Calculated properties

an individual Ta adatom on Al(111) at +3% (tensile) in-plane biaxial strain was studied in transition-state theory on PBEsol (remark: not checked against measurements; the prefactor is assumed, and may be tenfold off), where its rate per path of hopping in the easiest direction (25 °C) equals 100000 s⁻¹, its rate per path of hopping in the easiest direction (100 °C) equals 4.8e+06 s⁻¹, its rate per path of hopping in the easiest direction (250 °C) equals 4e+08 s⁻¹ and its rate per path of hopping in the easiest direction (400 °C) equals 5e+09 s⁻¹.
Within HSE06 on r²SCAN+rVV10 geometries, an α-In2Se3-type monolayer of In2S2Se (S-In-S-In-Se from the bottom) (the polar form is the one with its fourfold metal below, in the reversed form with its fourfold metal above, on the polar form's lattice) (remark: not checked against measurements) is found to have an energy relative to the polar form of 0.50 meV per 5-atom cell and an electrostatic potential step (vacuum above minus below) of 1.783 V.
an α-In₂Se₃-structured Al₂Te₃ single layer (in a form with both metals fourfold, on its own relaxed lattice) was studied in r²SCAN+rVV10 (remark: not checked against measurements), where its energy relative to the polar form equals 163.31 meV per 5-atom cell.
Within optB88-vdW//rev-vdW-DF2, the reaction Si2Cl6* → 2 SiCl3* on Si-terminated PtSi(011) (axes b < a < c) precovered with 5.7 Cl per nm² (1.58 nm² cell) (remark: the same calculation in rev-vdW-DF2 missed its lab check on clean surfaces' barriers; the layer rearranges into a higher form than its reference, and a lower one may exist; a lower path, on which other bonds change too, may exist) is found to have an energy of the transition state relative to the gas-phase reactant of 3.27 eV.
An In atom (with a share of the trapped electrons; neighbours O at 2.03, 2.15 and 2.17 Å; nearest metal Zn at 2.50 Å; 1.77 Å from the defect) at an O vacancy with one H 3.4 Å away (charge -1; as H on metal; the missing O was bonded to 4 Zn; the metals nearest to the vacant site are In at 1.8 Å, Zn at 1.9 Å, Zn at 1.9 Å, Zn at 2.7 Å and Zn at 3.1 Å) in amorphous In-Zn oxide (In:Zn = 1:3) was studied in r2SCAN meta-GGA (remark: not checked against measurements; a learned potential made the glass; it may ionize in a larger cell; metals trap two of the electrons, and in HSE06 such forms are almost never as stable as charge +1; without the cell's charged background, about 0.2 eV higher per unit of positive charge; with the core hole its sign may differ), where its initial-state In 1s binding-energy shift (relative to its element's mean in the defect-free film) equals 0.20 eV and its initial-state In 1s binding-energy shift (relative to the same atom without the defect) equals -0.04 eV.
substitutional Cu at the Al site of the Σ5 (210)[001] symmetric tilt grain boundary in CsCl-type RuAl (most stable site, one solute atom per 1.19 nm²) was studied in r2SCAN meta-GGA, where its shortest Cu-Al distance from the solute equals 2.40 Å, its shortest Cu-Ru distance from the solute equals 2.58 Å, its Bader charge of the Cu solute equals -0.22 e, its Hirshfeld magnetic moment of the Cu solute equals 0.00 μB and its Voronoi volume of the Cu solute equals 14.4 Å³.
Within DD-PBE0 on HSE06 geometries, B on the Ga site next to the Ga vacancy (B(Ga)–V(Ga)) in zinc-blende GaAs (F4̄3m) (charge -2, spin 1/2, about Cs symmetry, nucleus: As with 1 B at 2.16 Å and 3 Ga at 2.49 Å, 3.48 Å from the atom with the most spin) is found to have a quadrupole coupling eQVzz/h of ⁷⁵As of 30.7 MHz and a net spin on the atom (in its Voronoi cell) of 0.035 electrons.
Within LAK ΔSCF on r²SCAN geometries, a Ti atom (bonded to 4 N at 2.08 to 2.12 Å; 2.1 Å from the defect's centre; 2.1 Å into the electrode from the electrode's other outer plane) at an N vacancy (4.2 Å into the electrode from the electrode's outer plane) in a stack of amorphous SiO2 between TiN(001) electrodes with 1.7 more O per nm² (remark: atoms' shifts narrowly missed their lab check; one small model of the interface) is found to have a core-level Ti 2p binding-energy shift (relative to the same atom without the defect) of -0.42 eV.
a regular C-C bond with added NH near the interface of SiO2 on the polar faces of 4H-SiC (model 4) (1.1 Å into the 4H-SiC from interface 1, the Si face, (0001), of 4H-SiC against SiO2) was studied in HISS (remark: one site in one model; a lower structure may be missing; the defect moves or rebonds away from this site; not checked against measurements), where its passivation reaction energy (negative if exothermic) exchanging atoms with N2 molecules and H2 molecules (Fermi level at mid-gap of 4H-SiC) equals -0.04 eV and its passivation reaction energy (negative if exothermic) from NH3, releasing H2 (Fermi level at mid-gap of 4H-SiC) equals 1.18 eV.
a single platinum atom in place of Si in the top plane of the Mo/Si-terminated tetragonal MoSi₂ (110) surface was studied in rev-vdW-DF2, where its height of Pt above the clean surface's top atoms equals 0.33 Å, its displacement of Pt from the lattice site equals 0.34 Å, its distance from Pt to the nearest Mo equals 2.63 Å, its distance from Pt to the nearest Si equals 2.63 Å, its Bader charge of Pt equals -0.78 e and its largest displacement of a host atom equals 0.04 Å.
A Hf atom (bonded to 5 O at 2.02 to 2.19 Å, 1 F at 2.24 Å and 1 N at 2.70 Å; bonded to the added F; 2.7 Å into the amorphous HfO2 from the electrode's outer plane) at interstitial F (1.7 Å into the amorphous HfO2 from the electrode's outer plane) in a stack of amorphous HfO₂ capacitor with TiN(001) electrodes was studied in r²SCAN ΔSCF (remark: atoms' shifts narrowly missed their lab check; one small model of the interface; the stack has a lower, rebuilt form; includes a wider rearrangement of the stack; atoms move off their sites; without the defect, a final state screened by an electron from the metal, up to 1 eV under the poorly screened one; a final state screened by an electron from the metal, up to 1 eV under the poorly screened one; the frozen core made Hf's shifts 21% too large in test molecules), where its core-level Hf 4f binding-energy shift (relative to the same atom without the defect) equals 1.25 eV.
Within r2SCAN meta-GGA, an O atom (bonded to 2 In and 2 Ga; 3.38 Å from the defect) at an O vacancy with one H 3.6 Å away (charge -1; as H on metal; the missing O was bonded to 3 In; the metals nearest to the vacant site are Ga at 1.7 Å, In at 1.7 Å, In at 2.3 Å, In at 3.1 Å and In at 3.1 Å) in a-InGaZnO (In:Ga:Zn = 3:1:1) (remark: such values missed their lab check; a learned potential made the glass; it may ionize in a larger cell; metals trap two of the electrons, and in HSE06 such forms are almost never as stable as charge +1; the sign means little, as η is near 1) is found to have a quadrupole coupling C_Q of ¹⁷O of -3.13 MHz and a field-gradient asymmetry η of 0.99.
Within PBEsol on r²SCAN geometries, Fe interstitial in a-Si₃N₄ (mean over cells' lowest sites) (remark: not checked against measurements; a learned potential made the glass; the guest binds to a flaw of the glass in some cells; charge or spin leaves the guest in some cells; this method may prefer other sites) is found to have a transition level above valence band (+1/0) of 1.42 eV.
Within RPBE//r²SCAN+rVV10, the reaction N-AlMe(OiPr)* + NH2 → N-Al(NH2)(OiPr)* + Me (ligand's substitution by a radical; following N-H* + AlMe2(OiPr) → N-AlMe(OiPr)* + CH4; the grafted Al is bonded to one N and one NH2 of the surface) on AlN(10-10), with one NH2 on each top Al and one H on each top N (0.93 nm² cell) (remark: not checked against measurements) is found to have an activation barrier (from the adsorbed state) of 1.21 eV, a transition-state energy (relative to the separated reactants) of 1.23 eV and a reverse barrier (from the adsorbed products) of 2.30 eV.
Within HSE06 ΔSCF on r²SCAN geometries, an In atom (neighbours O at 2.04, 2.14, 2.16, 2.16 and 2.17 Å; nearest metal Zn at 3.18 Å) in indium zinc oxide (amorphous, 2 In per 1 Zn) (defect-free, quenched sample 6) (remark: not checked against measurements; a learned potential made the glass) is found to have a core-level In 3d binding-energy shift (relative to its element's mean in the defect-free film) of 0.11 eV.
the elementary step CH₂CHNH₂* → CHCHNH₂* + H* at the Co/Si-terminated (110) surface of CoSi₂ was studied in optB88-vdW//rev-vdW-DF2 (remark: not checked against measurements), where its reaction energy (each species adsorbed separately) equals 0.19 eV.
Within HSE06 on r²SCAN geometries, Si interstitial at the Si-core 90° basal Shockley partial dislocation in SiC (P6₃mc) (4H polytype, Burgers vector 1/3⟨1-100⟩, line along ⟨11-20⟩, glide plane (0001), core structure: glide set, with the single-period reconstruction, one defect per 12.3 Å of line) (remark: not checked against measurements) is found to have a transition level above the bulk valence band (+2/0, in the bulk) of 2.17 eV.
Within optB88-vdW//rev-vdW-DF2, adsorbed Al(CH₃)₃ on Pt(111) (remark: the same calculation in rev-vdW-DF2 missed its lab check; a bond is so stretched that an adsorbate may be little more than its pieces) is found to have an adsorption energy (negative if bound) of -2.68 eV and a formation energy (against Al(s), CH4(g) and H2(g)) of -0.86 eV.
an intermediate species formed as W(NH₂)₃Cl₃ and NH₃ undergo gas-phase protonolysis to W(NH₂)₄Cl₂ and HCl (singlet, whose only reacting bonds are the old H-N and the new W-N) was studied in ωB97X-D3(BJ), where its W-Cl distance (bond that the reaction breaks) equals 3.89 Å, its W-Cl Mayer bond order (bond that the reaction breaks) equals 0.09, its H-N distance (bond that the reaction breaks) equals 1.04 Å, its H-N Mayer bond order (bond that the reaction breaks) equals 0.87, its W-N distance (bond that the reaction forms) equals 2.25 Å and its W-N Mayer bond order (bond that the reaction forms) equals 0.57.
CH2CHCCH adsorbed on Si/Ti-terminated C54-TiSi2(131) (axes a < b < c) was studied in RPBE//rev-vdW-DF2 (remark: the same calculation in rev-vdW-DF2 missed its lab check on binding energies), where its harmonic free energy of adsorption at 10 Pa (200 °C) equals -0.81 eV, its harmonic free energy of adsorption at 10 Pa (300 °C) equals -0.50 eV and its harmonic free energy of adsorption at 10 Pa (400 °C) equals -0.21 eV.
An isolated [100] nanowire with a diameter of 2.04 nm, made of Ta (Im3̄m) (60 atoms per repeat) was studied in r2SCAN meta-GGA (remark: this method missed its lab check on elements' work functions), where its work function equals 4.13 eV.
Within rev-vdW-DF2//r²SCAN+rVV10, the etch step *InF + F2(g) → *InF-F + F (on 1 As), where F is shared with In (F2 splitting its F-F bond; once the site has reacted with 1 F2) on bare InAs(110) surface (1.57 nm² cell) (remark: not checked against measurements; a barrierless path may exist; a higher saddle may lie on the way; a lower path may exist; the saddle covers only a later part of the step) is found to have an activation barrier (from the start of the path) of 0.20 eV and a transition-state energy (relative to the separated reactants) of -5.29 eV.
Ca on Zr's site in monoclinic ZrO2 (P21/c) (charge -1, spin 1/2, about C1 symmetry, nucleus: Ca with 7 O at 2.21 to 2.42 Å, part of the defect, 2.28 Å from the atom with the most spin) was studied in DD-PBE0 on HSE06 geometries (remark: this charge is never the stable one; the isotropic part lacks core polarization), where its isotropic ⁴³Ca hyperfine coupling a equals 2.59 MHz and its axial ⁴³Ca hyperfine coupling b (A∥ = a + 2b) equals -0.12 MHz.
Within HSE06 on r²SCAN geometries, an O atom (bonded to 1 In and 2 Ga at 1.85 to 2.11 Å) in amorphous In-Ga oxide (In:Ga = 1:2) (defect-free, quenched sample 8) (remark: such values missed their lab check; a learned potential made the glass) is found to have a quadrupole coupling C_Q of ¹⁷O of 4.94 MHz.
A surface Si atom (bonded to 3 Ge, and to F of the adsorbate; 2.7 Å below the adsorbate-free surface's top heavy atom) beside reacted ClF3 (split into Cl (on Si) and 3 × F (on Si)) on (OH + H)/Si₀.₅Ge₀.₅(100) (Si–OH and Ge–H on each dimer, alternate sides of the row) (coverage 0.82 per nm²) was studied in r²SCAN on r²SCAN+rVV10 geometries (remark: one random arrangement of the alloy; other products may be lower), where its Bader charge of Si (ground state) equals 1.17 e and its Bader charge of Si (with the core hole, counting its charge) equals 0.43 e.
Within ωB97X-D3(BJ), the product complex of the gas-phase ligand exchange RhCl3 + BBr3 → RhBrCl2 + BBr2Cl (singlet) (remark: a ground state's spin is unsure) is found to have an entropy at 298 K and 1 bar relative to the separated reactants of -186.7 J/(mol K).
Ga on the Si site next to P on the Si site (Ga(Si)–P(Si)) in α-quartz SiO₂ (charge +1, spin 1/2, about C1 symmetry, nucleus: Si with 4 O at 1.59 to 1.69 Å, 1.69 Å from the atom with the most spin) was studied in HSE06 hybrid DFT (remark: HSE06, which gave the structure, may spread the hole too far), where its net spin on the atom (in its Voronoi cell) equals -0.013 electrons, its net s spin on the atom (in its PAW sphere) equals -0.004 electrons, its net p spin on the atom (in its PAW sphere) equals -0.010 electrons and its net d spin on the atom (in its PAW sphere) equals -0.004 electrons.
The Cu interstitial (Cuᵢ) in NbSi₂ (P6₂22) was studied in PBEsol on r²SCAN geometries (remark: not checked against measurements), where its solution energy (against bulk Cu) equals 2.19 eV.
In on the Hf site next to Y on the Hf site (In(Hf)–Y(Hf)) in monoclinic HfO₂ (P2₁/c) (charge -1, spin 1/2, about C1 symmetry, nucleus: Y with 7 O at 2.17 to 2.34 Å, part of the defect, 4.3 Å from the atom with the most spin) was studied in r²SCAN on HSE06 geometries (remark: this charge is never the stable one; the isotropic part lacks core polarization), where its isotropic ⁸⁹Y hyperfine coupling a equals -1.97 MHz and its axial ⁸⁹Y hyperfine coupling b (A∥ = a + 2b) equals -0.71 MHz.
Within optB86b-vdW on r²SCAN geometries, Pt impurity in Ta₂C (P3̄m1) (rich limits set by the pure elements or spontaneous vacancies, ignoring other compounds) (remark: the same calculation in r2SCAN missed its lab check; this route is in doubt) is found to have an equilibrium activation energy of diffusion by Ta vacancies, from its most stable site (Ta-rich) of 7.27 eV and an equilibrium activation energy of diffusion by Ta vacancies, from its most stable site (C-rich) of 6.27 eV.
An In atom (bonded to 5 O; 3.87 Å from the defect) at an O vacancy (charge +2; the missing O was bonded to 2 Ga and 1 Zn; nearest metals Ga at 1.7 Å, Ga at 2.3 Å, Zn at 2.5 Å, Ga at 3.4 Å and Zn at 3.7 Å) in amorphous In-Ga-Zn oxide (In:Ga:Zn = 2:3:1) was studied in r2SCAN meta-GGA (remark: not checked against measurements; a learned potential made the glass; includes a lasting rearrangement of the glass; without the cell's charged background, about 0.2 eV higher per unit of positive charge; with the core hole its sign may differ), where its initial-state In 1s binding-energy shift (relative to its element's mean in the defect-free film) equals 0.04 eV and its initial-state In 1s binding-energy shift (relative to the same atom without the defect) equals 0.13 eV.
An added Si atom (bonded to 3 N at 1.78 to 1.86 Å and 2 O at 1.83 to 1.86 Å; in the electrode's outer plane that the polarization points towards) at Si on Ti's site (in the electrode's outer plane that the polarization points towards) in a stack of orthorhombic Hf0.5Zr0.5O2 between TiN(111) electrodes with 5.6 more O per nm² was studied in r2SCAN meta-GGA (remark: one small model of the interface; the oxide has a head-to-head domain wall), where its Bader charge of Si (ground state) equals 3.12 e.